DFT results

the pre-reaction complex of the gas-phase ligand exchange ZrCl$_{4}$ + SiH(CH$_{3}$)$_{3}$ → ZrHCl$_{3}$ + SiCl(CH$_{3}$)$_{3}$ (singlet) was studied in PBE0-D3(BJ)//ωB97X-D3(BJ) (remark: not checked against measurements), where its enthalpy minus the summed enthalpies of the isolated reactants, all at 298 K equals -33.1 kJ mol⁻¹.

A Zn atom (bonded to 4 O at 1.89 to 2.13 Å) in amorphous In-Ga-Zn oxide (In:Ga:Zn = 4:1:1) (defect-free, quenched sample 3) was studied in LAK on r2SCAN geometries (remark: such values missed their lab check; a learned potential made the glass), where its electric quadrupole interaction constant C_Q(⁶⁷Zn) equals 23.3 MHz.